Computed values

Crystal	Case	Method	Remark	Core-level Si 2p3/2 binding energy (from the vacuum level of the adsorbate-free surface, calibrated to one measured line) [eV]	Core-level Si 2p3/2 binding-energy shift (relative to the substrate's own line) [eV]
bare Si(100), with buckled dimers (p(2×2))	surface Si atom (bonded to 3 Si, and to F of the adsorbate; 0.3 Å below the adsorbate-free surface's top heavy atom) beside reacted SiMe3F (split into C3H9Si (on Si) and F (on Si)), coverage 0.85 per nm²	HSE06 ΔSCF on r²SCAN+rVV10 geometries	its lab check passed, but had no case like this; other products may be lower	105.32	1.03